DFT results

Calculations on a Zn atom (neighbours O at 1.95, 1.98 and 2.05 Å; H at 1.57 Å; nearest metal Zn at 2.63 Å; 1.57 Å from the defect) at an O vacancy with one H 2.2 Å away (charge -1; as H on metal; the missing O was bonded to 4 Zn; the metals nearest to the vacant site are Zn at 1.6 Å, Zn at 1.6 Å, Zn at 1.9 Å, Zn at 2.3 Å and Zn at 3.4 Å) in a-InZnO (In:Zn = 1:5) with r2SCAN meta-GGA (remark: not checked against measurements; a learned potential made the glass; it may ionize in a larger cell; metals trap two of the electrons, and in HSE06 such forms are almost never as stable as charge +1; without the cell's charged background, about 0.2 eV higher per unit of positive charge; with the core hole its sign may differ) yield a ΔEB(Zn 1s, initial state) with respect to the pristine-film Zn average of 0.51 eV and a ΔEB(Zn 1s, initial state) with respect to the same site in the defect-free cell of 0.17 eV.

With r2SCAN meta-GGA, we obtain for a Zn atom (bonded to 3 O; to 4 O without the defect; 2.30 Å from the defect) at an O vacancy (charge +2; the missing O was bonded to 1 In and 4 Zn; nearest metals Zn at 2.0 Å, Zn at 2.1 Å, Zn at 2.3 Å, In at 2.4 Å and Zn at 3.0 Å) in a-InZnO (In:Zn = 1:3) (remark: not checked against measurements; a learned potential made the glass; includes a lasting rearrangement of the glass; without the cell's charged background, about 0.2 eV higher per unit of positive charge; with the core hole its sign may differ) a ΔEB(Zn 1s, initial state) with respect to the pristine-film Zn average of 0.65 eV and a ΔEB(Zn 1s, initial state) with respect to the same site in the defect-free cell of 0.56 eV.

With r2SCAN meta-GGA, we obtain for a Zn atom (bonded to 5 O; to 4 O without the defect; 2.31 Å from the defect) at interstitial H (charge -1; as a hydroxyl; nearest metals Zn at 2.3 Å, Zn at 2.3 Å, Ga at 2.4 Å, Zn at 2.4 Å and Zn at 2.6 Å) in a-GaZnO (Ga:Zn = 1:5) (remark: not checked against measurements; a learned potential made the glass; it may ionize in a larger cell; metals trap two of the electrons, and in HSE06 such forms are almost never as stable as charge +1; without the cell's charged background, about 0.2 eV higher per unit of positive charge; with the core hole its sign may differ) a ΔEB(Zn 1s, initial state) with respect to the pristine-film Zn average of -0.21 eV and a ΔEB(Zn 1s, initial state) with respect to the same site in the defect-free cell of -0.43 eV.

Calculations on a Zn atom (bonded to 5 O; 3.22 Å from the defect) at an O vacancy (charge 0; the missing O was bonded to 2 In and 1 Ga; nearest metals In at 1.4 Å, In at 2.3 Å, Ga at 2.4 Å, In at 3.1 Å and Zn at 3.2 Å) in InGaZnO₄ quenched into the amorphous state at 3 K ps⁻¹ with r2SCAN meta-GGA (remark: not checked against measurements; a learned potential made the glass; with the core hole its sign may differ) yield a ΔEB(Zn 1s, initial state) with respect to the pristine-film Zn average of 0.43 eV and a ΔEB(Zn 1s, initial state) with respect to the same site in the defect-free cell of 0.06 eV.

With r2SCAN meta-GGA, we obtain for a Zn atom (bonded to 4 O; 3.72 Å from the defect) at an O vacancy holding one H (charge +1; as H on metal; the missing O was bonded to 3 In; nearest metals In at 1.9 Å, In at 2.0 Å, In at 2.1 Å, In at 3.6 Å and In at 3.7 Å) in a-InZnO (In:Zn = 5:1) (remark: not checked against measurements; a learned potential made the glass; without the cell's charged background, about 0.2 eV higher per unit of positive charge; with the core hole its sign may differ) a ΔEB(Zn 1s, initial state) with respect to the pristine-film Zn average of 0.08 eV and a ΔEB(Zn 1s, initial state) with respect to the same site in the defect-free cell of 0.24 eV.

Calculations on a Zn atom (bonded to 5 O; to 4 O without the defect; 2.36 Å from the defect) at interstitial H (charge +1; as a hydroxyl; nearest metals Zn at 2.4 Å, Ga at 2.4 Å, Ga at 2.5 Å, Zn at 2.6 Å and Ga at 2.7 Å) in amorphous Ga-Zn oxide (Ga:Zn = 2:1) with r2SCAN meta-GGA (remark: not checked against measurements; a learned potential made the glass; without the cell's charged background, about 0.2 eV higher per unit of positive charge; with the core hole its sign may differ) yield a ΔEB(Zn 1s, initial state) with respect to the pristine-film Zn average of -0.04 eV and a ΔEB(Zn 1s, initial state) with respect to the same site in the defect-free cell of 0.23 eV.

Calculations on a Zn atom (bonded to 4 O; 2.63 Å from the defect) at interstitial H (charge +1; as a hydroxyl; nearest metals Zn at 2.5 Å, Ga at 2.5 Å, Ga at 2.6 Å, Zn at 2.6 Å and Ga at 2.7 Å) in amorphous InGaZnO_x (In/Ga/Zn molar ratio 1/4/1) with r2SCAN meta-GGA (remark: not checked against measurements; a learned potential made the glass; without the cell's charged background, about 0.2 eV higher per unit of positive charge; with the core hole its sign may differ) yield a ΔEB(Zn 1s, initial state) with respect to the pristine-film Zn average of 0.21 eV and a ΔEB(Zn 1s, initial state) with respect to the same site in the defect-free cell of -0.04 eV.

With r2SCAN meta-GGA, we obtain for a Zn atom (neighbours O at 1.92, 1.96, 2.05 and 2.13 Å; nearest metal Zn at 2.59 Å; 3.98 Å from the defect) at interstitial H (charge +1; as a hydroxyl; nearest metals Zn at 2.3 Å, Zn at 2.4 Å, Ga at 2.5 Å, Zn at 2.6 Å and Ga at 2.7 Å) in amorphous InGaZnO_x (In/Ga/Zn molar ratio 1/3/6) (remark: not checked against measurements; a learned potential made the glass; without the cell's charged background, about 0.2 eV higher per unit of positive charge; with the core hole its sign may differ) a ΔEB(Zn 1s, initial state) with respect to the pristine-film Zn average of 0.40 eV and a ΔEB(Zn 1s, initial state) with respect to the same site in the defect-free cell of 0.50 eV.